PET-OMat-S (machine-learned potential) predicts that L10 NiFe in P4/mmm (+3.38% shear strain between [001] and [100]) has a strain energy Es of 4.888 meV per atom and a shearing stress of 4.135 GPa.
SevenNet-0 (machine-learned potential) predicts that ScCo2C in P6_222, #180 (+1.2% uniaxial strain along [1-100]) has a strain energy Es of 0.393 meV per atom and a uniaxial stress (tension positive) of 0.902 GPa.